Simulation summary

Calculations on barium thallium indium antimonide (Ba₄TlIn₃Sb₄) in Cm with DFT-r2SCAN (remark: doubtful) yield an electron effective mass of 0.45 electron masses.
With DFT-PBEsol, we obtain for Sr₃AsCl₃ in Pm3̄m an electron effective mass of 0.40 electron masses.
With DFT-r2SCAN, we obtain for MgCd7SSe7 in P3m1 an electron effective mass of 0.12 electron masses.
Calculations on rhodium indium bromide (RhInBr₆) in C2 with rVV10 yield an electron effective mass of 1.56 electron masses.
Calculations on potassium sodium zinc phosphide (KNaZn₂P₂) in P4mm with DFT (LDA) yield an electron effective mass of 0.24 electron masses.
With DFT-PBEsol, we obtain for gallium aluminum selenide (GaAlSe₃) in R3c (remark: doubtful: the gap is so narrow that the bands may be inverted) an electron effective mass of 0.05 electron masses.
Calculations on Mg₄SSe₂Te in P4̄m2 with DFT-r2SCAN yield an electron effective mass of 0.23 electron masses.
With rVV10, we obtain for SrKTlO2 in C2/m an electron effective mass of 0.57 electron masses.